Calculated properties

We ran PBE0-D3(BJ) on r²SCAN+rVV10 geometries on the reaction Si-O + H2S → Si-SH + H-O of one molecule with one Si-O bond in Si32C16O48H32 model of organosilicate glass (SiCOH) in which one bridge in four is CH2 (one representative site, d(Si–O) = 1.62 Å, ∠Si–O–Si = 136°, attacked Si bound to 4 O, leaving O to 2 Si) (remark: not checked against measurements; the glass is a bond-switching model) and found that its encounter complex energy relative to the infinitely separated molecule and glass is 0.32 eV. We ran r²SCAN on r²SCAN+rVV10 geometries on the reaction La-O + H2 → La-H + H-O of one molecule with one La-O bond in LaAlO3 (amorphous) (for cleavage of one typical La–O bond of length 2.68 Å, La center bound to 6 O, departing O bound to 1 Al and 3 La, angles at O of 92°, 100° and 141° to the bond) (remark: not checked against measurements; a learned potential made the glass; other bonds change too; the search is unsure in glasses with a metal) and found that its encounter complex energy relative to the infinitely separated molecule and glass is 0.99 eV. We ran PBE0-D3(BJ) on r²SCAN+rVV10 geometries on the reaction W-O + H2O → W-OH + H-O of one molecule with one W-O bond in WO3 (amorphous) (one representative site, d(W–O) = 1.83 Å, ∠W–O–W = 112°, attacked W bound to 6 O, leaving O to 2 W) (remark: not checked against measurements; a learned potential made the glass; other bonds change too; its cells are open ones, with large voids; the search is unsure in glasses with a metal) and found that its encounter complex energy relative to the infinitely separated molecule and glass is -1.21 eV. We ran r²SCAN on r²SCAN+rVV10 geometries on the reaction Se-Se + H2 → Se-H + H-Se of one molecule with one Se-Se bond in As2Se3 (amorphous) (typical single bond, r = 2.36 Å, attacked Se (1 Se, 1 As), leaving Se (1 Se, 1 As, 108° to the bond)) (remark: not checked against measurements; a learned potential made the glass) and found that its encounter complex energy relative to the infinitely separated molecule and glass is 0.63 eV. When the reaction Ge-Se + H2O → Ge-OH + H-Se of one molecule with one Ge-Se bond in amorphous GeSe2 (at one 2.39 Å bond picked as typical, with the attacked Ge bonded to 4 Se, and the leaving Se to 2 Ge at an angle of 78° to the bond) is calculated with rev-vdW-DF2 on r²SCAN+rVV10 geometries (remark: not checked against measurements; a learned potential made the glass), the encounter complex energy relative to the infinitely separated molecule and glass is -0.38 eV. When the reaction Nb-O + HF → Nb-F + H-O of one molecule with one Nb-O bond in Nb2O5 (amorphous) (one bond chosen as representative, 1.9 Å long, coordination 6 O at the attacked Nb and 3 Nb at the leaving O, angles to the bond at that O 106° and 131°) is calculated with PBE0-D3(BJ) on r²SCAN+rVV10 geometries (remark: not checked against measurements; a learned potential made the glass; other bonds change too; the search is unsure in glasses with a metal), the encounter complex energy relative to the infinitely separated molecule and glass is -0.26 eV. We ran r²SCAN on r²SCAN+rVV10 geometries on the reaction P-O + H2S → P-SH + H-O of one molecule with one P-O bond in borophosphosilicate glass with three B and two P to 14 Si (modelled as Si28B6P4O75) (at one 1.56 Å bond picked as typical, with the attacked P bonded to 4 O, and the leaving O to 1 P and 1 Si at an angle of 134° to the bond) (remark: not checked against measurements; the glass is a bond-switching model) and found that its encounter complex energy relative to the infinitely separated molecule and glass is 0.91 eV. When the reaction Si-H + H2S → Si-SH + H2 of one molecule with one Si-H bond in hydrogenated amorphous silicon-carbon alloy (a-SiC:H) with 42 at.% H (model composition Si40C44H60) (representative 1.48 Å bond, attacked Si with 1 H, 1 C and 2 Si neighbours, leaving H with 1 Si neighbours) is calculated with r²SCAN+rVV10 (remark: not checked against measurements; the glass is a bond-switching model), the encounter complex energy relative to the infinitely separated molecule and glass is 0.08 eV.